Calculated properties

Task: estimate the r²SCAN+rVV10 result for the reaction OH(surface) + HCl(g) → Cl(surface) + H2O(g) on α-quartz SiO2(10-10) with 7.6 vicinal silanols per nm², after replacing 0.8 OH per nm² by Cl (1.31 nm² cell) (remark: not checked against measurements).
Answer: coverage-averaged reaction energy, 0 → this coverage 0.52 eV

Q: What does rev-vdW-DF2//r²SCAN+rVV10 give for the reaction H(g) → H(surface) on rearranged form of bare β-Si3N4(0001), after adsorbing 9.3 H per nm² (1.50 nm² cell) (remark: not checked against measurements; a rebuilt layer, which a real surface needn't reach; its edge-sharing tetrahedra may be unusually reactive)?
A: The coverage-averaged reaction energy, 0 → this coverage is -3.59 eV.

Q: What does RPBE//r²SCAN+rVV10 give for the reaction NH2(surface) + 1/2 Br2(g) → Br(surface) + 1/2 N2(g) + H2(g) on GaN (10-10) slab with every top Ga bonded to one NH2 and every top N to one H, after swapping 2.0 NH2/nm² for Br (0.99 nm² cell) (remark: not checked against measurements)?
A: The coverage-averaged reaction energy, 0 → this coverage is -0.75 eV.

Task: estimate the r²SCAN+rVV10 result for the reaction HCl(g) → Cl(surface) + 1/2 H2(g) on Cl adsorbed on clean Ir(100), coverage 20.4 nm⁻² (1.18 nm² cell) (remark: this method missed its lab check; a rebuilt layer, which a real surface needn't reach; r2SCAN+rVV10's magnetism here may be an artefact).
Answer: coverage-averaged reaction energy, 0 → this coverage -0.26 eV

Q: What does r²SCAN+rVV10 give for the reaction 1/2 S2(g) → S(surface) on initially bare ZrN(100), after adsorbing 7.2 S per nm² (0.84 nm² cell) (remark: not checked against measurements; a rebuilt layer, which a real surface needn't reach; the slab may be too thin)?
A: The coverage-averaged reaction energy, 0 → this coverage is -2.61 eV and the average reaction energy from 4.8 per nm² to this coverage is -2.85 eV.

Task: estimate the r²SCAN+rVV10 result for the reaction HBr(g) → HBr(surface, split or whole) on (-111) surface of monoclinic ZrO2, bare at first, then loaded with 10.5 HBr per nm² (1.33 nm² cell) (remark: not checked against measurements; a rebuilt layer, which a real surface needn't reach).
Answer: coverage-averaged reaction energy, 0 → this coverage -0.99 eV and average reaction energy from 6.8 per nm² to this coverage -0.13 eV

Task: estimate the r²SCAN+rVV10 result for the reaction 1/2 I2(g) → I(surface) on I adsorbed on clean W(110), coverage 1.2 nm⁻² (0.85 nm² cell) (remark: this method missed its lab check).
Answer: coverage-averaged reaction energy, 0 → this coverage -2.75 eV

Q: What does rev-vdW-DF2//r²SCAN+rVV10 give for the reaction H2S(g) → S(surface) + H2(g) on initially bare CoSi2(111), ending in a Si-Co-Si trilayer, after adsorbing 12.8 S per nm² (1.10 nm² cell) (remark: not checked against measurements; a rebuilt layer, which a real surface needn't reach)?
A: The coverage-averaged reaction energy, 0 → this coverage is -0.90 eV.

Task: estimate the RPBE//r²SCAN+rVV10 result for the reaction H2S(g) → S(surface) + H2(g) on initially bare Cu(100), after adsorbing 3.9 S per nm² (1.01 nm² cell) (remark: r2SCAN+rVV10 missed its lab check).
Answer: coverage-averaged reaction energy, 0 → this coverage -1.27 eV

Q: What does r²SCAN+rVV10 give for the reaction H(surface) + 1/2 Br2(g) → Br(surface) + 1/2 H2(g) on Br-substituted H/4H-SiC(0001) (one H atop each outermost Si, 9.2 H per nm² replaced) (0.98 nm² cell) (remark: this method missed its lab check on metals; a rebuilt layer, which a real surface needn't reach; on the hexagonally stacked one of this polytype's two terraces)?
A: The coverage-averaged reaction energy, 0 → this coverage is -0.86 eV.

Task: estimate the rev-vdW-DF2//r²SCAN+rVV10 result for the reaction 1/2 F2(g) → F(surface) on F adsorbed on clean cubic TaN(100), coverage 7.8 nm⁻² (0.77 nm² cell) (remark: not checked against measurements; r2SCAN+rVV10's magnetism here may be an artefact; the starting surface has a lower form).
Answer: coverage-averaged reaction energy, 0 → this coverage -4.46 eV and average reaction energy from 5.2 per nm² to this coverage -4.30 eV

Task: estimate the r²SCAN+rVV10 result for the reaction O(g) → O(surface) on InP(110) slab, initially bare, with O surface coverage of 12.2 atoms per square nanometre (1.47 nm² cell) (remark: this method missed its lab check on metals; a rebuilt layer, which a real surface needn't reach).
Answer: coverage-averaged reaction energy, 0 → this coverage -5.96 eV